Simulation summary

In2AlP3 in I-4m2, copper on the aluminum site (Cu_Al)
functional: r2SCAN, against HSE06's band edges
deepest defect level measured from the nearest band edge: 0.97 eV

ScAsTe in Pnma
functional: optB86b-vdW
average volume per atom: 22.1 Å3/atom

YHfZr2N4 in R3m
functional: r2SCAN meta-GGA
E_f: -1.96 eV/atom

Mn2Fe(CN)6 in P-31m
functional: r2SCAN meta-GGA
maximum on-site magnetic moment: 4.22 Bohr magnetons
magnetization: 0.00 T
energetic preference for ferromagnetism over the lowest-lying alternative ordering: -9 meV per magnetic atom

Bi2TeS5 in Cmcm
functional: HSE06 hybrid DFT
calculated smallest direct gap: 0.78 eV

double perovskite Y2NiRuO6, (11-3) surface plane
functional: r2SCAN meta-GGA
ionisation energy: 4.63 eV

Mg5SeS4 in R-3m
functional: a calculation of effective masses (r2SCAN on HSE06's structure, without spin-orbit coupling)
DOS effective mass of electrons mde: 0.75 mₑ
density of states effective mass of holes mdh: 2.56 mₑ
avg. mh*: 1.11 mₑ
closest approach in energy of the next band to the lowest conduction band in the vicinity of the CBM: 0.74 eV
electron effective mass in the lightest direction: 0.35 mₑ
effective electron mass mn* in the direction of largest mass: 0.36 mₑ

Hf3Te2 in I4/mmm
functional: r2SCAN+rVV10
surface energy for the energetically favored orientation and termination: 0.23 J/m^2
WF of the most easily formed facet in its most stable termination: 4.09 eV